HSE06 on r²SCAN geometries run on amorphous In-Ga-Zn-O (In:Ga:Zn = 3:1:2), O atom (bonded to 1 Ga and 3 Zn at 1.85 to 2.11 Å), defect-free, quenched sample 6 (remark: such values missed their lab check; a learned potential made the glass) finished: ¹⁷O NMR quadrupolar coupling parameter C_Q = -3.36 MHz
HSE06 on r²SCAN geometries run on amorphous In-Ga-Zn-O (In:Ga:Zn = 4:1:1), O atom (bonded to 3 In and 1 Zn; 3.67 Å from the defect) at an O vacancy (charge +2; the missing O was bonded to 2 In, 1 Ga and 1 Zn; nearest metals Ga at 2.3 Å, In at 2.3 Å, In at 2.5 Å, Zn at 2.7 Å and In at 3.6 Å) (remark: such values missed their lab check; a learned potential made the glass; includes a lasting rearrangement of the glass) finished: ¹⁷O NMR quadrupolar coupling parameter C_Q = -1.71 MHz